First-principles data

Crystal & Case & Method & Remark & Activation energy of the vacancy hop relative to Ru's own (barrier difference less binding) [eV] \\
\hline
Ge on Ru's site in amorphous Ru72B28 & mean over sites & RPBE on r²SCAN geometries & the same calculation in r2SCAN missed its lab check; a learned potential made the glass; some hops end in hardly any well; some hops don't start from their lowest state; some hops differ from the host atom's; only 2 sites gave a value; sites were chosen for an easy hop of the host's atom & -0.74 \\
B on Ru's site in amorphous Ru72B28 & mean over sites & PBEsol on r²SCAN geometries & the same calculation in r2SCAN missed its lab check; a learned potential made the glass; some hops differ from the host atom's; only 2 sites gave a value; sites were chosen for an easy hop of the host's atom & 0.62 \\
Ti substituting for Ru in amorphous Ru50Zr50 & averaged over the different sites & DFT-r2SCAN & this method missed its lab check; a learned potential made the glass; some hops differ from the host atom's; sites were chosen for an easy hop of the host's atom & 0.87 \\
Ta substituting for Ru in amorphous Ru50Ti50 & averaged over the different sites & PBEsol on r²SCAN geometries & the same calculation in r2SCAN missed its lab check; a learned potential made the glass; only 2 sites gave a value; sites were chosen for an easy hop of the host's atom & 0.21 \\
Zn substituting for Ru in amorphous Ru50Ta50 & averaged over the different sites & DFT-r2SCAN & this method missed its lab check; a learned potential made the glass; only 2 sites gave a value; sites were chosen for an easy hop of the host's atom & -0.05 \\